Simulation summary

At the r²SCAN+rVV10 level, K2TlCuCl5 (P4/mmm) shows an average volume per atom of 26.4 Å3/atom. At the DFT (r2SCAN) level, HoHS (#187) shows an average QTAIM charge of Ho of 1.89 e, an average QTAIM charge of H of -0.60 e and an average QTAIM charge of S of -1.29 e. At the r²SCAN+rVV10 shifted to the HSE06 gap level, C11H6N2O (#14) shows a long-wavelength index of refraction of 1.80, an electronic dielectric constant of 3.26, a refractive index at 589 nm of 1.87, a long-wavelength birefringence of 0.349, a birefringence at a wavelength of 589 nm of 0.387 and an Abbe number (νd) of 16. According to DFT (r2SCAN), intermetallic Ba2Ca6Rh (#225) has an ε′(633 nm) of -3.4 and an imaginary permittivity ε″ at 633 nm of 9.8. According to DFT (r2SCAN), ScPd3Ga (Cmcm) has a reflectivity for light of wavelength 450 nm of 39 %, a reflectivity for light of wavelength 550 nm of 48 %, a reflectivity for light of wavelength 633 nm of 50 % and a reflectivity for light of wavelength 650 nm of 51 %. At the r²SCAN+rVV10 level, the rubidium copper rhodium chloride RbCu2RhCl8 (#147) shows a local magnetic moment on Cu of 0.52 μ_B and a local magnetic moment on Rh of 0.11 μ_B. According to r²SCAN+rVV10, intermetallic La4Cu3Bi8 (#115) has a N(EF) with SOC of 0.37 per eV per atom. According to DFT (r2SCAN), Pr2O2Te (#139) has a rigidity modulus of 37.2 GPa, an elastic modulus (E) of 95.9 GPa, a Poisson coefficient of 0.29, a density ρ of 6.68 g/cm³, a bulk modulus −V(∂P/∂V) of 74.9 GPa and a universal anisotropy index A^U of 1.1.